| Crystal | Space group | System | Functional | Result |
|---|---|---|---|---|
| ScY₃O₆ | R3̄, rhombohedral | ε_biax = +2.25% in the (101̄0) plane | HSE | computed minimum vertical band gap 5.964 eV; total energy per atom referenced to zero strain 11.40 meV/atom; average of the two in-plane principal stresses (tension taken as positive) 5.838 GPa |
| AgC₂N₃ | Pnma, orthorhombic | - | M06-HF | computed minimum vertical band gap 10.79 eV |
| Cs2ScAlC4O12 | P-1 | - | HSE | computed minimum vertical band gap 6.051 eV |
| Ag₂SbInTe₄ | C2, monoclinic | lattice parameters set to Ag₂SbGaTe₄ values | r²SCAN | computed minimum vertical band gap 1.030 eV |